Computed values

| formula | space group | method | result |
|---|---|---|---|
| In2ScY | Pmmm | r2SCAN | electron occupation of the 4d subshell per yttrium atom 2.2; occupied Y 4d band center relative to the Fermi level -1.88 eV; electron occupation of the 3d subshell per scandium atom 1.8; occupied Sc 3d band center relative to the Fermi level -1.48 eV; electron occupation of the 5s subshell per indium atom 1.1; occupied In 5s band center relative to the Fermi level -5.90 eV |
| Sn3Sb2Te | Fddd | r2SCAN+rVV10 | average QTAIM charge of Sn 0.46 e; average QTAIM charge of Sb -0.41 e; average QTAIM charge of Te -0.56 e |
| BiPb2Eu | P4/mmm | r2SCAN+rVV10 | nearest-neighbour Eu–Bi distance 3.42 Å; nearest-neighbour spacing d(Pb–Pb) 3.42 Å |
| K6HgS4 | P63mc | r2SCAN+rVV10 | enthalpy of formation -1.2 eV/atom |
| AgPt2Fe | R-3m | r2SCAN | real part of the dielectric function at 633 nm -12; ε2 at 633 nm 18 |
| AgLa2N | Cmcm | r2SCAN | 44 component of the elastic stiffness tensor in Voigt notation 26.3 GPa; 55 component of the elastic stiffness tensor in Voigt notation 38.9 GPa; 66 component of the elastic stiffness tensor in Voigt notation 25.6 GPa |
| Ra2CuO6H6 | P2_1/c | r2SCAN | magnetization M 0.1 μB per atom |
| C32H28CaO14PbS4 | C2/m | r2SCAN+rVV10 shifted to the HSE06 gap | direct-transition absorption onset at α = 1 × 10⁴ cm⁻¹ 3.64 eV; calculated energy difference ΔE (absorption onset minus band gap) 0.07 eV; direct-transition absorption onset at α = 10 × 10⁴ cm⁻¹ 4.54 eV; linear absorption coefficient (direct transitions, 589 nm) 0.00 per μm; ideal solar cell efficiency for a 0.5 μm thick absorber with direct absorption only 0.5 % |
| DyFe4Ge2 | P42/mnm | r2SCAN | total magnetic moment without the 4f contribution 9.86 μB per formula unit; magnetisation excluding the 4f contribution 1.09 T; percentage spin polarisation at EF without 4f moments -32 |
| Sr6ZnIn5 | Cmmm | r2SCAN | strontium 4d density of states at the Fermi energy per eV per strontium atom 0.42; zinc 3d density of states at the Fermi energy per eV per zinc atom 0.004; indium 5s density of states at the Fermi energy per eV per indium atom 0.040; indium 5p density of states at the Fermi energy per eV per indium atom 0.60 |
| CrTiSb | Pnma | r2SCAN | average QTAIM charge of Ti 1.17 e; average QTAIM charge of Cr 0.37 e; average QTAIM charge of Sb -1.54 e |
| Sn2AuSeS3 | R-3m | HSE06 | calculated minimum vertical gap between the valence and conduction bands 1.28 eV; calculated band-gap energy (incl. SOC) 0.48 eV; calculated minimum direct band gap with spin-orbit coupling 1.19 eV |
| SnTe2Se6 | C2/m | r2SCAN+rVV10 | band-gap shift per unit pressure -61.8 meV/GPa; calculated change in band gap per unit volumetric strain 1.59 eV; calculated slope of the minimum direct gap vs. ln(V/V0) 1.22 eV; bulk modulus under hydrostatic loading 25.7 GPa |
| Ca3Lu4O9 | R3 | r2SCAN | G 54.2 GPa; Young's modulus E 143 GPa; Poisson's ratio ν 0.32; crystal density 6.96 g cm⁻³; bulk modulus under hydrostatic loading 134 GPa; Ranganathan–Ostoja-Starzewski anisotropy index 0.89 |
| La8InAl2 | Immm | r2SCAN | D(EF) 1.02 per eV per atom |
| CsRbTc2O8 | R-3m | r2SCAN | cell volume per atom 20 A^3/atom |